HfTaNbC3 [P-3m1], P-3m1 order with 0% unlike pairs
functional: PBE
density: 11.60 g/cm³
mean distance to the nearest neighbour: 2.258 Å
lattice constant a: 3.207 Å
lattice constant c: 15.70 Å

In2GaAlS6 [R3]
functional: PBEsol
elastic constant C13: 55.10 GPa
elastic constant C33: 136.8 GPa
elastic constant C44: 25.87 GPa
Poisson's ratio (Hill average): 0.340
longitudinal speed of sound in a polycrystal: 5.476 km/s
transverse speed of sound in a polycrystal: 2.700 km/s